Simulation summary

LAK on r²SCAN geometries run on amorphous InGaZnO4 quenched at 270 K/ps, O atom (bonded to 1 In and 2 Zn; to 1 In, 1 Ga and 2 Zn without the defect; 2.90 Å from the defect) at an O vacancy (charge 0; the missing O was bonded to 1 In, 1 Ga and 1 Zn; nearest metals Ga at 1.6 Å, In at 2.4 Å, Zn at 2.5 Å, Zn at 2.8 Å and In at 3.0 Å) (remark: such values missed their lab check; a learned potential made the glass; it may ionize in a larger cell) finished: quadrupole coupling C_Q of ¹⁷O = 3.71 MHz